{"compound": "added Zr atom in a-InGaZnO4", "system": "q = +4, mean over supercells", "method": "r2SCAN+rVV10 on r2SCAN geometries", "remark": "not checked against measurements; a learned potential made the glass; a lower path may be missing", "energy barrier to migrate 10 Å from the most stable site [eV]": 4.04}
{"compound": "added Ni atom in a-Al3O3N", "system": "q = +1, mean over supercells", "method": "DD-PBE0 on r2SCAN geometries", "remark": "not checked against measurements; a learned potential made the glass; a lower path may be missing; the glass settles at the lowest site, which raises the barrier", "energy barrier to migrate 10 Å from the most stable site [eV]": 2.07}
{"compound": "added In atom in a-Ga2O3", "system": "q = +3, mean over supercells", "method": "PBEsol on r2SCAN geometries", "remark": "not checked against measurements; a learned potential made the glass", "energy barrier to migrate 10 Å from the most stable site [eV]": 2.77}
{"compound": "one Ni interstitial in carbon-doped oxide (SiCOH) with a methyl-to-Si ratio of 1/3", "system": "q = 0, mean over supercells", "method": "PBEsol on r2SCAN geometries", "remark": "not checked against measurements; the glass is a bond-switching model", "energy barrier to migrate 10 Å from the most stable site [eV]": 1.20}
{"compound": "added Zn atom in a-MgSiO3", "system": "q = +2, mean over supercells", "method": "r2SCAN+rVV10 on r2SCAN geometries", "remark": "not checked against measurements; a learned potential made the glass; a lower path may be missing", "energy barrier to migrate 10 Å from the most stable site [eV]": 2.64}
{"compound": "added Rh atom in a-Hf2Si2O5N2", "system": "q = +1, mean over supercells", "method": "r2SCAN meta-GGA", "remark": "not checked against measurements; a learned potential made the glass", "energy barrier to migrate 10 Å from the most stable site [eV]": 2.03}
{"compound": "interstitial Ni impurity in a-Si:H with hydrogen concentration of 10 at.%", "system": "q = 0, mean over supercells", "method": "HSE06 on r2SCAN geometries", "remark": "not checked against measurements; a learned potential made the glass; a saddle is unconfirmed", "energy barrier to migrate 10 Å from the most stable site [eV]": 1.16}
{"compound": "extra La atom in porous OSG (SiCOH) with CH3:Si = 2:3", "system": "q = +1, mean over supercells", "method": "r2SCAN meta-GGA", "remark": "not checked against measurements; the glass is a bond-switching model; a lower path may be missing; a saddle is unconfirmed", "energy barrier to migrate 10 Å from the most stable site [eV]": 3.12}
{"compound": "added Ga atom in a-Y2O3", "system": "q = +3, mean over supercells", "method": "HSE06 on r2SCAN geometries", "remark": "not checked against measurements; a learned potential made the glass", "energy barrier to migrate 10 Å from the most stable site [eV]": 4.35}
{"compound": "an extra Au atom in amorphous Si3N4", "system": "charge +1, mean over cells", "method": "DD-PBE0 on r2SCAN geometries", "remark": "not checked against measurements; a learned potential made the glass; the guest binds to a flaw of the glass in some cells; a lower path may be missing", "energy barrier to migrate 10 Å from the most stable site [eV]": 3.82}
{"compound": "added K atom in a-Ta3N5", "system": "q = +1, mean over supercells", "method": "DD-PBE0 on r2SCAN geometries", "remark": "not checked against measurements; a learned potential made the glass; a lower path may be missing; the glass settles at the lowest site, which raises the barrier", "energy barrier to migrate 10 Å from the most stable site [eV]": 5.74}
{"compound": "an extra Ni atom in amorphous GeSe", "system": "charge +1, mean over cells", "method": "PBEsol on r2SCAN geometries", "remark": "not checked against measurements; a learned potential made the glass; charge or spin leaves the guest in some cells", "energy barrier to migrate 10 Å from the most stable site [eV]": 1.45}
{"compound": "an extra W atom in amorphous Ga2O3", "system": "charge +5, mean over cells", "method": "r2SCAN meta-GGA", "remark": "not checked against measurements; a learned potential made the glass; charge or spin leaves the guest in some cells; a saddle is unconfirmed; a lower path may be missing", "energy barrier to migrate 10 Å from the most stable site [eV]": 7.53}
{"compound": "added Ir atom in a-SiOCN (11% H)", "system": "q = 0, mean over supercells", "method": "r2SCAN meta-GGA", "remark": "not checked against measurements; the glass is a bond-switching model; a lower path may be missing", "energy barrier to migrate 10 Å from the most stable site [eV]": 3.42}
{"compound": "isolated W atom dissolved interstitially in a-C:H (H atomic fraction 36%)", "system": "q = 0, mean over supercells", "method": "r2SCAN meta-GGA", "remark": "not checked against measurements; the glass is a bond-switching model; an electronic state is unsure; a lower path may be missing; the glass settles at the lowest site, which raises the barrier", "energy barrier to migrate 10 Å from the most stable site [eV]": 4.61}
{"compound": "an extra W atom in hydrogenated amorphous silicon carbonitride (SiCN:H) with 21% H", "system": "charge 0, mean over cells", "method": "r2SCAN meta-GGA", "remark": "not checked against measurements; the glass is a bond-switching model; the guest binds to a flaw of the glass in some cells; a lower path may be missing; the glass settles at the lowest site, which raises the barrier", "energy barrier to migrate 10 Å from the most stable site [eV]": 5.44}